{"compound": "PdPt5Ge3", "space_group": "Amm2, #38", "method": "r2SCAN+rVV10", "remark": "doubtful: it includes the strain energy of another functional's geometry", "excess enthalpy over a mechanical mixture of P-62m Pt2Ge and P-62m Pd2Ge [meV/atom]": -21.54}